Calculated properties

Crystal  Symmetry  Method  Thermodynamic critical magnetic field at 0 K [mT]
Zr2Nb3Mo  R-3m, rhombohedral  derived from r2SCAN and from Eliashberg theory (on PBEsol's linear response)  138
TaH2  Fm-3m  derived from r2SCAN and from Eliashberg theory (on PBEsol's linear response)  62